[r²SCAN] CoB in P-6m2, No. 187, lattice parameters set to RuB values: mean distance to the nearest neighbour = 2.178 Å, mean distance from the Co site to its 6 nearest neighbours = 2.178 Å